{"formula": "amorphous HfO2 with 6.7 OH per nm²", "case": "O atom (bonded to S; accepting an H bond from O) of intact adsorbed SO2, coverage 0.84 per nm²", "xc": "r2SCAN+rVV10", "remark": "one small patch, and a learned potential made the glass", "d(O–S) [Å]": 1.47, "d(H···A) of the H-bond accepted from O [Å]": 1.76, "height above the topmost non-hydrogen atom of the adsorbate-free surface [Å]": -0.2}